Q: What does r²SCAN give for Ac2CaO3Te (C2/m)?
A: The computed energy gap is 2.8 eV.

Q: What does GW (G₀W₀@r2SCAN) give for GaZnAgTe3 (C222_1) (start: r²SCAN)?
A: The computed energy gap is 1.6 eV.